Formula; Symmetry; Case; Method; Remark; Result
RhPdCuAl; F-43m; -; optB86b-vdW; -; DOS within ~0.4 eV of EF 0.363 states/eV per atom
Hf2N2O(010) slab; P21/m; film 5.1 angstroms in thickness; r2SCAN; -; calculated Eg 1.6 eV
W2Ag2CuAl3; P4mm; neutral Cu-on-Ag antisite, 32-atom cell, from the pure elements; MACE-MPA-0 (machine-learned potential); -; defect formation energy -1.2 eV
HgTe; F-43m; P substituting for Te, 1 in 16; SCAN+rVV10; -; substitutional energy 0.8 eV
NbAu2Ag; -; (110) film, about 8 Å thick, with Li for the outermost Ag; PBEsol; doubtful; DOS within ~0.2 eV of EF 0.893 states/eV per atom
SrAgZn2In; Imm2; -; SevenNet-0 (machine-learned potential); -; ΔEf -0.3 eV per atom
InGa3Se3S; Pm; -; rev-vdW-DF2; -; minimum optical phonon frequency ω_min at the Γ point (imaginary modes negative) 49.16 1/cm
AgInSn3; C2/m; -; OFR2; -; calculated Eg 0.0 eV